Simulation summary

At the PET-OMAD-S (machine-learned potential) level, the (10-10) Zr2V3Ir surface in P63/mmc, no. 194 (13.3 Å film) shows a surface energy σ of 2.22 J m-2.

According to DFT-HSE06, the (100) surface of Zr4NiCu in I422 (13.1 Å film) (remark: doubtful: it includes the strain energy of another functional's geometry) has a surface energy σ of 1.83 J m-2.

At the DFT-PBEsol level, the (010) Ca2PdCuAl4 surface in Amm2, no. 38 (6.2 Å film) shows a surface energy σ of 1.34 J m-2.

At the GAM level, the (101) surface of Mg4ScZn5 in P4/mmm (12.8 Å film) (remark: doubtful: it includes the strain energy of another functional's geometry) shows a surface energy σ of 1.26 J m-2.